{"formula": "bare (101)-oriented anatase TiO2 substrate", "case": "ordered monolayer of the phosphonic acid C12H24F3O3P (R-PO(OH)2 → RPO3H* + H*, R = 12,12,12-trifluorododecyl, H* on a surface anion)", "xc": "BEEF-vdW on rev-vdW-DF2 geometries", "remark": "this kind of calculation missed its lab check; at one density or more, protons moved, so the layer isn't quite the equation's product", "packing density with the lowest energy per molecule (out of 2.58, 3.45 and 3.88) [molecules/nm²]": 2.58}
{"formula": "adsorbate-free Ir(111) surface", "case": "ordered monolayer of the alcohol C8H18O (R-OH → RO* + ½ H2, R = octyl)", "xc": "BEEF-vdW on rev-vdW-DF2 geometries", "remark": "this kind of calculation missed its lab check", "packing density with the lowest energy per molecule (out of 3.93, 4.49 and 5.24) [molecules/nm²]": 4.49}